Computed values

Task: estimate the DFT-PBE result for tetragonal AgZn [#123].
Answer: density of electronic states g(E) within roughly 0.2 eV on either side of the Fermi level 0.253 states/eV per atom and mean Fermi velocity ⟨v_F⟩ 14.12 10⁵ m/s

Task: estimate the r²SCAN+rVV10 result for trigonal VPbSSe3 [#156].
Answer: density of electronic states g(E) within roughly 0.2 eV on either side of the Fermi level 0.526 states/eV per atom, spin polarization near E_F 65.39 % and maximum atom-resolved spin moment 1.595 Bohr magnetons

Q: What does MACE-MPA-0 (machine-learned potential) give for hexagonal PbZnS2 [#187]?
A: The heat of formation is -0.29 eV per atom.

Task: estimate the PBE+D3 result for tetragonal Sn2GeSi [#115] (under 3 GPa).
Answer: lowest optical phonon frequency at Γ (imaginary shown as negative) 48.70 cm⁻¹

Q: What does DFT-PBE give for tetragonal Co2NiAs [#82]?
A: The maximum atom-resolved spin moment is 1.520 Bohr magnetons.

Task: estimate the HSE06@PBE result for YAlO3 [R32].
Answer: calculated VBM–CBM gap 5.91 eV

Q: What does DFT-PBE give for FePtNi4 [P3m1] (-0.5% biaxial strain in the (0001) plane)?
A: The density of electronic states g(E) within roughly 0.2 eV on either side of the Fermi level is 1.361 states/eV per atom, the spin polarization near E_F is -72.82 % and the maximum atom-resolved spin moment is 2.550 Bohr magnetons.

Q: What does DFT-PBEsol give for rhombohedral SrSc2TiO6 [#155]?
A: The average electron effective mass is 1.07 m_e.